Computed values

BaSrAsI (R3m), gap: G0W0, wavelength: 450, thickness: 500 by r2SCAN meta-GGA → calculated E_P at the smallest direct gap 0.49 eV
Ni₂Si₃B (R3m) by r2SCAN meta-GGA → total magnetic moment per atom 0.00 μ_B/atom
KCo2F6 (Cm) by r²SCAN+U → volume per atom 13.9 A^3/atom
SrFeO₂F (Imma) by r2SCAN meta-GGA → ΔH_f -2.65 eV/atom
Li₂InGaTe₄ (Pm) by HSEsol → ΔH_f -0.72 eV/atom
Fe₃TiO₆ (P1̄), transition: Néel by PBE+U linear response, Monte Carlo → Néel point calculated by the linear-response method 249 K
LiMn₂F₆ (P4₂/mnm) by r2SCAN meta-GGA → highest magnetic moment on any atom 3.76 μB, spontaneous magnetization 1.03 T, absolute spin polarisation at the Fermi level 100 %, ferromagnetic stabilization energy relative to the lowest competing magnetic order 8 meV per magnetic atom
KFe2F6 (C2/m) by r²SCAN+rVV10 → highest magnetic moment on any atom 3.75 μB, spontaneous magnetization 0.00 T, ferromagnetic stabilization energy relative to the lowest competing magnetic order -3 meV per magnetic atom
MgMnF₆ (R3̄) by r²SCAN+U → spontaneous magnetization 0.37 T, ferromagnetic stabilization energy relative to the lowest competing magnetic order 0.0 meV per magnetic atom
YMg₂ Laves phase by r2SCAN meta-GGA → crystallographic density D_x 2.92 g/cm3, formation energy with respect to competing phases -6 meV per atom, cohesive energy 2.62 eV/atom, N(E_F) 0.90 per eV per atom
Cu₅Fe₃S₇ (R3) by r2SCAN meta-GGA → calculated direct gap E_g^dir 0.31 eV
Cs₂NiI₄ (I4/mmm) by r²SCAN+rVV10 → highest magnetic moment on any atom 1.36 μB, spontaneous magnetization 0.00 T, ferromagnetic stabilization energy relative to the lowest competing magnetic order -209.2 meV per magnetic atom
V₃CAs (Cmcm) by r2SCAN meta-GGA → shear modulus G 86 GPa, E-modulus 225 GPa
RbCoO₂ (Cmcm) by r²SCAN+rVV10 → volume per atom 18.9 A^3/atom
Gd2Co6Ni11 (R-3m) by DFT (PBE) → highest magnetic moment on any atom 7.05 μB, spontaneous magnetization 0.01 T, absolute spin polarisation at the Fermi level 60 %, ferromagnetic stabilization energy relative to the lowest competing magnetic order -8 meV per magnetic atom
TlBaBO₃ (P3̄m1) by HSE06 hybrid DFT → calculated electronic band gap 3.08 eV